DFT results

| Crystal | Space group | System | Theory | Remark | Result | experiment |
|---|---|---|---|---|---|---|
| Ir4Pt2NiRhAl4 | I4mm | - | DFT (PBEsol) | - | transverse acoustic velocity v_T in polycrystalline form 2.530 km/s; Debye temperature derived from elastic moduli 354.6 K | - |
| Zr2CoSi2 | Immm | - | DFT (PBEsol) | - | volume per atom 15.5 Å^3/atom | - |
| MoGd3O6 | R-3, No. 148 | - | DFT (PBEsol) | doubtful | formation energy from the elements -3.02 eV per atom | - |
| Ir2Ti2Ca | I4/mmm, No. 139 | P = 5 GPa | DFT (PBEsol) | - | wavenumber of the lowest-lying optical phonon at the Brillouin zone centre (negative if imaginary) 111.9 cm-1 | - |
| NbIr3 | Pm-3m | +2% uniaxial strain along [110] | HSE06 hybrid DFT | without LO-TO splitting | highest optical phonon frequency at Γ 184 cm-1 | - |
| Al5PtRu4 | P4/mmm, No. 123 | - | HSE06 hybrid DFT | - | elastic stiffness coefficient c33 381.1 GPa; elastic stiffness coefficient c44 115.2 GPa; polycrystalline Poisson's ratio ν (Hill average) 0.287; longitudinal wave speed c_L in a polycrystal 6.312 km/s; transverse acoustic velocity v_T in polycrystalline form 3.447 km/s; Debye temperature derived from elastic moduli 482.8 K | - |
| ScAl4Sb3P2 | P1 | - | DFT (PBEsol) | - | formation energy from the elements -0.30 eV per atom | - |
| Fe3CoNi2 | P4/mmm | - | MACE-MPA-0 (machine-learned potential) | - | Hill shear modulus 63.10 GPa; VRH Young's modulus 167.3 GPa; elastic stiffness coefficient c11 277.5 GPa; elastic stiffness coefficient c12 60.74 GPa; elastic stiffness coefficient c13 134.2 GPa; elastic stiffness coefficient c33 231.7 GPa | - |
| PdMn3B2 | Fmm2 | - | HSE06 hybrid DFT | - | formation energy from the elements -0.04 eV per atom | - |
| 2H-SiC | - | (11-20) biaxial strain, ε = +0.8% | r2SCAN meta-GGA | - | cell parameter a 3.092 angstrom; c lattice constant 5.089 angstrom; mass per unit volume 3.177 g/cm3; mean nearest-neighbour distance 1.888 angstrom; shortest center-to-vertex distance in the Si coordination polyhedron 1.888 angstrom; first-shell Si bond distance (max.) 1.910 angstrom | unstrained SiC (2H (wurtzite), P63mc): a = 3.08, c = 5.05 Å; unstrained SiC (2H wurtzite, P63mc): density = 3.2 g/cm³ (single crystal, X-ray density, X-ray diffraction) |
| W2BiKO8 | I-4, No. 82 | - | WC | - | formation energy from the elements -2.08 eV per atom | - |
| PdFe4Zr | F-43m, No. 216 | - | DFT (PBEsol) | without LO-TO splitting | highest optical phonon frequency at Γ 363 cm-1 | - |
| HgLuYO2 | I4mm, No. 107 | - | r2SCAN meta-GGA | - | average DOS within approximately ±0.2 eV of the Fermi level 0.206 states/eV per atom | - |
| La4HfZr3Ge4 | C2/m | - | MACE-MPA-0 (machine-learned potential) | - | formation energy from the elements -0.66 eV per atom | - |
| CsNa2BiF6 | R3 | - | HSE06 hybrid DFT | - | mass per unit volume 4.666 g/cm3; mean nearest-neighbour distance 2.310 angstrom; cell parameter a 6.232 angstrom; c lattice constant 15.93 angstrom; mean distance between the sodium site and the 6 closest atoms 2.363 angstrom | - |
| ZnCu2I4 | P-42m, No. 111 | - | r2SCAN+SOC | - | formation energy from the elements -0.53 eV per atom | - |